- Ni3Pb2O2 (R-3m): PET-OMAD-S (machine-learned potential) bulk modulus K 68 GPa